Computed values

- gaseous SiMe3(acac), name: (acetylacetonato)trimethylsilane: G0W0@ωB97X-D3(BJ)//ωB97X-D3(BJ) (remark: not checked against measurements) electron binding energy of occupied level 23, numbered downward from the highest with degenerate levels taken together 22.5 eV, electron binding energy of occupied level 24, numbered downward from the highest with degenerate levels taken together 23.3 eV, electron binding energy of occupied level 25, numbered downward from the highest with degenerate levels taken together 23.9 eV, electron binding energy of occupied level 26, numbered downward from the highest with degenerate levels taken together 24.8 eV, electron binding energy of occupied level 27, numbered downward from the highest with degenerate levels taken together 31.6 eV